DFT results

| Compound | Space group | System | Functional | Remark | Result |
|---|---|---|---|---|---|
| Si (elemental silicon) | - | Sb_Si–C_Si complex, charge -1, Cs but nearly C3v symmetry, local vibrational mode: the 2nd highest of 2 | RPBE at r2SCAN's lattice | - | harmonic frequency calculated in the 64-atom host supercell with one k-point 679 1/cm |
| beta-trisilicon tetranitride | - | O_i, charge +1, C1 symmetry, local vibrational mode: the only one, mainly a stretch of N-O | PBEsol at r2SCAN's lattice | - | harmonic wavenumber 1246 1/cm |
| 4H-carborundum | - | O_i–C_i complex, 4H polytype, charge 0, C1 symmetry, local vibrational mode: the highest of 6 | HSE06 at r2SCAN's lattice | - | harmonic wavenumber 1274 1/cm |
| GaN (gallium mononitride) | - | H_i–As_N complex, charge -1, Cs symmetry, local vibrational mode: the 3rd highest of 3 | r²SCAN | - | harmonic wavenumber 1212 1/cm; ω_harm (defect H → D) 897 1/cm |
| SiO2 (amorphous, surface OH: 4.1 nm⁻²) | - | band of the bend of OH bonded to Si (mixed with the antisymmetric Si-O stretch of OH bonded to Si; the 3rd highest in wavenumber of 4 such; one mode per cell) at the reacting site before the step O-H* + HfCl4 → O-HfCl3* + HCl, cell area 1.5 nm² | GGA-PBEsol | such values missed their lab check in r2SCAN+rVV10; one small patch, and a learned potential made the glass | harmonic wavenumber 954 1/cm |
| 2H-tungsten(IV) selenide | - | H_i–P_Se complex, 2H polytype, at the measured lattice, charge 0, C3v symmetry, local vibrational mode: the highest of 4, mainly a stretch of P-H | RPBE | - | harmonic wavenumber 2381 1/cm |
| hydroxylated monoclinic HfO2(-111), with 2.3 terminal OH and 2.3 bridging OH per nm² | - | band of the rock of CH3 bonded to Si (mixed with the bend of OH bonded to two Hf; antisymmetric Si-C stretch of CH3 bonded to Si; the 2nd highest in wavenumber of 3 such; 2 modes per cell) at the reacting site after the step O-H* + SiMe3Cl → O-SiMe3* + HCl, 1.3 nm² cell | GGA-PBEsol | such values missed their lab check in r2SCAN+rVV10; the product may have lower forms | ω_harm (intensity-weighted mean) 775 1/cm |
| HfZrO4 | Pc | Y on Hf's site next to interstitial H, polar orthorhombic phase, Hf and Zr in alternate (001) planes, charge -2, C1 symmetry, local vibrational mode: the 3rd highest of 3 | RPBE at r2SCAN's lattice | - | harmonic wavenumber 1072 1/cm |
| ZnO (zinc monoxide) | - | V_O–N_O complex, charge -1, Cs symmetry, local vibrational mode: the 2nd highest of 3, mainly a stretch of Zn-N | RPBE at r2SCAN's lattice | its lab check passed, but had no case like this | harmonic wavenumber 626 1/cm |
| (0001)-oriented α-Al2O3 with a hydroxylated surface (15.3 bridging OH sites/nm²) | - | band of the O-H stretch of OH bonded to two Al (the higher in wavenumber of 2 such; 3 modes per cell) at the reacting site before the step O-H* + SiCl4 → O-SiCl3* + HCl, cell area 1.4 nm² | GGA-PBEsol | such values missed their lab check in r2SCAN+rVV10 | ω_harm (intensity-weighted mean) 3757 1/cm |
| gaseous InOF⁺ | - | doublet, cation of: fluorooxoindium | ωB97X-D3(BJ) | - | harmonic wave number ν̃ of vibration 1 of 4 in order of increasing energy 144 1/cm; harmonic wave number ν̃ of vibration 2 of 4 in order of increasing energy 148 1/cm; harmonic wave number ν̃ of vibration 3 of 4 in order of increasing energy 634 1/cm; harmonic wave number ν̃ of vibration 4 of 4 in order of increasing energy 762 1/cm |
| bixbyite indium sesquioxide | Ia-3, cubic | O_i–Hf_In complex, charge +1, C1 symmetry, local vibrational mode: the 2nd highest of 2, an asymmetric Hf-O-In stretch | HSE06 at r2SCAN's lattice | its lab check passed, but had no case like this; may lie within the host's longitudinal optical band | harmonic wavenumber 664 1/cm |
| Ge (germanium) | - | Sb_Ge–N_Ge complex, at the measured lattice, charge 0, C3v symmetry, local vibrational mode: the only one, 2-fold degenerate | GGA-PBEsol | - | harmonic frequency calculated in the 64-atom host supercell with one k-point 563 1/cm |
| AlN(0001) with 0.75 ML NH2 and 0.25 ML NH3 on the top-layer Al atoms | - | band of the scissor of NH2 bonded to Al (the higher in wavenumber of 2 such; 2 modes per cell), cell area 1.0 nm² | r2SCAN+rVV10 | the slab has an unscreened polarization field | ω_harm (intensity-weighted mean) 1585 1/cm; harmonic wavenumber after deuteration (H → D) 1160 1/cm |
| beta-Ga2O3 | C2/m | C on O's site next to Zn on Ga's site, charge +3, at a 4-fold site of Ga and a 3-fold site of O, C1 symmetry, local vibrational mode: the highest of 3, mainly a stretch of O-C | PBEsol at r2SCAN's lattice | its lab check passed, but had no case like this | harmonic wavenumber 1476 1/cm |
| gaseous MoSCl⁻ | - | quintet, anion of: chlorosulfidomolybdenum | ωB97X-D3(BJ) | - | harmonic wave number ν̃ of vibration 1 of 3 in order of increasing energy 75 1/cm; harmonic wave number ν̃ of vibration 2 of 3 in order of increasing energy 317 1/cm; harmonic wave number ν̃ of vibration 3 of 3 in order of increasing energy 492 1/cm |
| clean (0001) surface of ruthenium | - | band of the antisymmetric deformation of CH3 bonded to N (the lower in wavenumber of 2 such; 2 modes per cell) at the reacting site after the step Hf(NMe2)4 → Hf(NMe2)3* + NMe2*, cell area 1.0 nm² | GGA-PBEsol | such values missed their lab check in r2SCAN+rVV10; the product may have lower forms | ω_harm (intensity-weighted mean) 1303 1/cm |
| gaseous ZrFCl2⁻ | - | singlet, anion of: dichlorofluorozirconium | ωB97X-D3(BJ) | a ground state's spin is unsure | harmonic wave number ν̃ of vibration 1 of 6 in order of increasing energy 73 1/cm; harmonic wave number ν̃ of vibration 2 of 6 in order of increasing energy 92 1/cm; harmonic wave number ν̃ of vibration 3 of 6 in order of increasing energy 126 1/cm; harmonic wave number ν̃ of vibration 4 of 6 in order of increasing energy 320 1/cm; harmonic wave number ν̃ of vibration 5 of 6 in order of increasing energy 366 1/cm; harmonic wave number ν̃ of vibration 6 of 6 in order of increasing energy 604 1/cm |
| gaseous BiOCl⁻ | - | doublet, anion of: chlorooxobismuth | ωB97X-D3(BJ) | - | harmonic wave number ν̃ of vibration 1 of 3 in order of increasing energy 145 1/cm; harmonic wave number ν̃ of vibration 2 of 3 in order of increasing energy 249 1/cm; harmonic wave number ν̃ of vibration 3 of 3 in order of increasing energy 744 1/cm |
| ZrO2(-111) (monoclinic, hydroxylated, 4.5 bridging OH/nm²) | - | band of the antisymmetric Mo-O stretch of O bonded to Mo and Zr (2 modes per cell) at the reacting site after the step O-H* + MoO2Cl2 → O-MoO2Cl* + HCl, cell area 1.3 nm² | r2SCAN+rVV10 | such values missed their lab check in r2SCAN+rVV10; the product may have lower forms | ω_harm (intensity-weighted mean) 824 1/cm; harmonic wavenumber after deuteration (H → D) 822 1/cm |
| GaAs(110), with one OH on each top Ga and one H on each top As | - | band of the bend of OH bonded to Ga (6 modes per cell), 1.4 nm² cell | rev-vdW-DF2 | - | ω_harm (intensity-weighted mean) 845 1/cm |
| gaseous TiI2 | - | name: titanium diiodide | ωB97X-D3(BJ) | - | harmonic wave number ν̃ of vibration 1 of 4 in order of increasing energy 26 1/cm; harmonic wave number ν̃ of vibration 2 of 4 in order of increasing energy 29 1/cm; harmonic wave number ν̃ of vibration 3 of 4 in order of increasing energy 152 1/cm; harmonic wave number ν̃ of vibration 4 of 4 in order of increasing energy 360 1/cm |
| gaseous SnO2⁺ | - | doublet, cation of: tin dioxide | ωB97X-D3(BJ) | - | harmonic wave number ν̃ of vibration 1 of 4 in order of increasing energy 144 1/cm; harmonic wave number ν̃ of vibration 2 of 4 in order of increasing energy 152 1/cm; harmonic wave number ν̃ of vibration 3 of 4 in order of increasing energy 654 1/cm; harmonic wave number ν̃ of vibration 4 of 4 in order of increasing energy 917 1/cm |